Computed values

With r2SCAN-D4/SMD//B3LYP-D4, we obtain for the aqueous cleavage of the Si-N bond of Si(NHSiH3)(NH2)2-NH2 (a cluster model of silicon nitride) by HF2⁻ with NH4⁺ (3 further explicit waters, etchant at 1 mol/L, its parts already together, associative path) (remark: this method missed its lab check) a relative Gibbs energy of the pre-reactive complex (25 °C, separated reactants as zero) of -2.8 kJ/mol, a Gibbs free energy change at 25 °C from the separated reactants to transition state 1 (Si-F bond-forming step) of 13.1 kJ/mol, a Gibbs free energy change for forming the intermediate adduct from the separated reactants at 25 °C of -43.3 kJ/mol, a Gibbs free energy change ΔG on going from the separated reactants to the second TS (Si–N scission) at 25 °C of -13.6 kJ/mol and a Gibbs energy ΔG of the post-reactive complex relative to the reactants at infinite separation (25 °C) of -69.5 kJ/mol. Calculations on a (111) superlattice of perovskite BaTiO3 and BaZrO3 (3 and 1 cation planes in turn, stress-free) with r2SCAN+rVV10 (remark: not checked against measurements) yield a formation energy relative to 0.75 perovskite BaTiO3 + 0.25 perovskite BaZrO3 of 17.4 meV per formula unit.